Computed values

Compound; Space group; Functional; Mixing energy relative to Sr₃PbO and Sr₃SnO in the Pm-3m structure [meV atom⁻¹]
Sr₆SnPbO₂; Fm-3m; WC; 0.219